DFT results

transition-state theory on r²SCAN+rVV10 predicts that the reaction GaCl3 → GaCl2* + Cl* at a full inhibitor layer of butanethiol (bound by BuSH → C4H9S* + ½ H2; 5.6 per nm²) on clean TiN(100) surface (in-plane cell area 1.78 nm², pressure of the gas 10 Pa) (remark: not checked against measurements; from a constrained structure, not a true saddle; the inhibitors move aside, over an unknown barrier; the reference layer relaxed to a lower form; the top may be a constrained point on the way into the layer; with estimated vibrations) has a log10 of the frequency factor for reaction of the adsorbed molecule in s⁻¹ at 250 °C of 12.1 and a lg(k/s⁻¹) for the reaction starting from the adsorbed state, 250 °C of -2.3.